Calculated properties

Crystal  Symmetry  System  Method  Result
AlRe₂W  Fm3̄m  -  r2SCAN  signed spin polarisation of the current (majority +, minority −) 0.00 %; minimum plasma energy ħω_p over all directions 5.48 eV; highest Drude plasma frequency along any direction 5.48 eV; resistivity–mean free path product 10.4 10⁻¹⁶ Ω m²; (ρλ)_min (best transport axis) 10.4 10⁻¹⁶ Ω m²; ρλ along the worst axis 10.4 10⁻¹⁶ Ω m²
HgZn3Te4  Pmn21  (230) surface  r²SCAN+rVV10  surface energy per unit area 0.3 J/m^2
Nb₂OF₄  Im3̄m  -  r2SCAN  square root of the Fermi-surface average of v_F² 2.61 10⁵ m/s; unscreened plasma frequency along a 2.19 eV; plasma frequency along the b axis 2.19 eV; plasma energy along the c direction 2.19 eV
GeTe  P213  -  r2SCAN  net magnetic moment μ 0.0 μ_B/atom
SnGa₂ZnP₄  I4̄  -  evGW0 from r²SCAN  minimum direct band gap (evGW0) 2.07 eV
Ga₃Er  Pm3̄m  -  isotropic Eliashberg theory in PBEsol  Tc (isotropic Migdal–Eliashberg) 1.8 K
GaCuSi₂P₄ (100) surface  I4̄  -  r2SCAN  surface energy per unit area 1.2 J/m^2
Ga2Se5  I4/m  -  HSE06  calculated minimum vertical gap between the valence and conduction bands 2.39 eV; theoretical density 4.95 g/cc; E_hull (compound itself excluded from the hull) 59 meV atom⁻¹